We ran ωB97M-V//ωB97X-D3(BJ) on an intermediate in the gas-phase exchange of ligands between SnCl2 and Ga(CH3)3 to give Sn(CH3)Cl and Ga(CH3)2Cl (total spin 0, having both the existing and the new bonds) (remark: not checked against measurements) and found that its 298 K enthalpy referenced to the isolated reactants is -50.8 kJ/mol. When an O vacancy occupied by a single H atom in amorphous Al-Sn-Zn-O (Al:Sn:Zn = 1:2:4) (q = -1, H–Zn = 1.64 and 1.77 Å, nearest O at 2.75 Å from H) is calculated with r2SCAN meta-GGA (remark: a learned potential made the glass; this method's wavenumbers just missed their lab check), the frequency of the highest harmonic H mode is 1621 cm^-1 and the Bader charge of the hydrogen atom is -0.46 e. We ran TASK on interstitial H near the interfaces of the HfO2/SiO2/Si(110) structure (1.2 Å into the Si from interface 1, the upper (110) face of Si against SiO2, bonded to 1 O at charge +1, bonded to 1 Si at charge -1) (remark: one site in one model; a metastable level in HSE06; its depth differs with its charge; the same calculation in HSE06 missed its lab check) and found that its Et − Ev (+1/0), Si is 0.71 eV and its Et − Ev (0/-1), Si is 0.74 eV. When a Ga atom (neighbours O at 1.81, 1.85, 1.98 and 1.98 Å; nearest metal In at 2.90 Å; 4.48 Å from the defect) at an O vacancy holding one H (charge 0; as H on metal; the missing O was bonded to 1 In and 2 Ga; nearest metals Ga at 1.7 Å, Ga at 1.9 Å, Ga at 3.0 Å, Ga at 3.2 Å and In at 3.3 Å) in amorphous ternary oxide containing indium and gallium in a mole ratio of 1 to 2 is calculated with r2SCAN meta-GGA (remark: a learned potential made the glass; it may ionize in a larger cell; this form is never the stable one in HSE06), the s-orbital spin population in the atom's PAW sphere is 0.055 electrons, the p spin population ρp inside the atom's PAW sphere is 0.061 electrons and the on-site d spin population (PAW sphere) is 0.013 electrons. When the complex formed by an arsenic-on-tellurium substitution and a phosphorus-on-tellurium substitution in zinc-blende CdTe (space group F-43m, cubic) (charge +1, Cs symmetry, local vibrational mode: the 3rd highest of 4) is calculated with r2SCAN meta-GGA, the ν_harm is 249 cm^-1 and the harmonic frequency calculated in the 64-atom host supercell with one k-point is 258 cm^-1. When a Zn atom (bonded to 4 O; 2.97 Å from the defect) at interstitial H (charge +1; as a hydroxyl; nearest metals In at 2.5 Å, In at 2.6 Å, In at 2.7 Å, Ga at 2.7 Å and Zn at 3.0 Å) in amorphous In-Ga-Zn oxide (In:Ga:Zn = 5:1:6) is calculated with r2SCAN meta-GGA (remark: such values missed their lab check; a learned potential made the glass), the C_Q (e²qQ/h) of ⁶⁷Zn is 18.7 MHz and the electric-field-gradient (EFG) asymmetry η is 0.31. We ran LAK on r²SCAN geometries on an O atom (bonded to 2 Ga and 1 Zn; 3.56 Å from the defect) at interstitial H (charge -1; as H on metal; nearest metals Ga at 1.6 Å, Ga at 2.7 Å, Zn at 2.8 Å, Zn at 3.0 Å and Ga at 3.0 Å) in amorphous ternary oxide containing gallium and zinc in a mole ratio of 2 to 1 (remark: such values missed their lab check; a learned potential made the glass; usually not the lowest form at this charge; includes a lasting rearrangement of the glass) and found that its ¹⁷O quadrupole coupling C_Q (eQV_zz/h) is 4.18 MHz. We ran optB88-vdW//rev-vdW-DF2 on the loss of one H atom from adsorbed CH3CH2OH to the Mo(110) surface, leaving CH2CH2OH* and H*, at a bromine precoverage of 5.3 atoms per nm² (slab area 1.12 × 10⁻¹⁴ cm² per cell) (remark: not checked against measurements; the layer rearranges into a higher form than its reference, and a lower one may exist) and found that its energy of reaction with all species adsorbed separately is 0.06 eV. When zirconium diffusion via vacancies in trigonal W2C (space group P-31m, trigonal) (substitutional on the W site, paired with a W vacancy, chemical potentials limited by the elemental phases or spontaneous vacancy formation, competing compounds neglected) is calculated with PBEsol on r²SCAN geometries (remark: the same calculation in r2SCAN missed its lab check; diffusion in real samples may be far faster), the diffusion activation energy at the equilibrium vacancy concentration under W-rich conditions is 5.01 eV and the diffusion activation energy at the equilibrium vacancy concentration under C-rich conditions is 4.90 eV. We ran HISS on interstitial O near the interface of Al2O3 on cation-terminated In0.5Ga0.5As(001) (0.7 Å into the In0.5Ga0.5As from interface 2, the lower cation-terminated (001) face of In0.5Ga0.5As against Al2O3, bonded to 1 Al + 1 Ga + 1 In at charge 0, bonded to 1 Al + 1 Ga at charge -2, Fermi level at the VBM of In0.5Ga0.5As, against O2 molecules) (remark: one site in one model; the defect moves or rebonds away from this site; not converged with the cell's size; not checked against measurements) and found that its formation energy for a defect charge of -2 is 0.28 eV. We ran HSE06 ΔSCF on r²SCAN+rVV10 geometries on a surface C atom (bonded to 3 H, and to Si of the adsorbate; 1.1 Å below the adsorbate-free surface's top heavy atom) beside reacted SiCl2 (turned into CH3Cl2Si (with CH3 from the slab, on Si)) on α-cristobalite SiO2(101) slab terminated by 2.4 Me3SiO and 2.4 OH groups per nm² of surface (areal coverage of 0.61 per square nanometer) (remark: its lab check passed, but had no case like this; one of several forms of this termination; other products may be lower) and found that its C 1s core-level binding energy (CLBE, from the surface's pre-adsorption vacuum level, aligned to one measured peak) is 289.00 eV. We ran transition-state theory on r²SCAN+rVV10 on a lone Ta adatom on stepped Os(0001) at the B step (triangular microfacet) (remark: this method missed its lab check on barriers; the prefactor is assumed, and may be tenfold off) and found that its per-path rate constant for interlayer exchange down the step at 25 °C is 4.1e-07 s⁻¹, its per-path rate constant for interlayer exchange down the step at 100 °C is 0.0024 s⁻¹, its per-path rate constant for interlayer exchange down the step at 250 °C is 47 s⁻¹ and its per-path rate constant for interlayer exchange down the step at 400 °C is 11000 s⁻¹. We ran PBE0-D3(BJ) on r²SCAN+rVV10 geometries on the reaction Sr-O + NH3 → Sr-NH2 + H-O of one molecule with one Sr-O bond in SrTiO3 (amorphous) (at one 2.41 Å bond chosen for a low-lying TS, where the attacked Sr has 7 O neighbors and the leaving O has 2 Ti and 1 Sr, at 106° and 159° to the bond) (remark: a learned potential made the glass) and found that its calculated band gap Eg at Γ of the pristine host (no molecule present) is 5.65 eV and its calculated cell bandgap at the Γ point with the molecule adjacent, prior to reaction is 5.52 eV. We ran rev-vdW-DF2 on inward diffusion of Si at the Al-terminated Al3Ti(110) surface (1.4 Si atoms/nm², from its most stable site on the surface to that up to 2.15 Å deep) (remark: not checked against measurements; metastable, as a structure with a displaced host atom lies lower; a lower minimum on the outer side makes the barrier from there higher; the saddle leads to a state with a displaced host atom) and found that its overall energy barrier without zero-point correction is 1.57 eV, its ZPE correction to Ea is 0 eV and its attempt frequency ν0 (T = 300 °C) is 1.7e+12 s⁻¹. When an ordered monolayer of the phosphonic acid C6H7O3P (R-PO(OH)2 → RPO3* + H2, R = phenyl) on pristine Ta(110) (3.72 molecules/nm², 2 per cell) is calculated with rev-vdW-DF2 (remark: not checked against measurements), the average reaction energy per adsorbate (uncoated surface and gas as reference, negative = favourable) is -4.37 eV, the energy change per unit area on reaction of the gas with the uncoated surface (negative if energy is released) is -16.3 eV/nm² and the work function of the unfunctionalized surface is 4.99 eV. We ran HSE06 on r²SCAN geometries on a Ga atom (with a share of the trapped electrons; neighbours O at 1.93, 1.96 and 2.03 Å; nearest metal Zn at 2.43 Å; 2.77 Å from the defect) at interstitial H (charge -1; as a hydroxyl; nearest metals Zn at 2.4 Å, Zn at 2.6 Å, Zn at 2.7 Å, Zn at 2.7 Å and Zn at 2.7 Å) in amorphous ternary oxide containing gallium and zinc in a mole ratio of 1 to 5 (remark: such values missed their lab check; a learned potential made the glass; metals trap two of the electrons, and in HSE06 such forms are almost never as stable as charge +1; includes a lasting rearrangement of the glass) and found that its gallium-71 quadrupolar coupling C_Q is -29.8 MHz and its electric-field-gradient (EFG) asymmetry η is 0.66.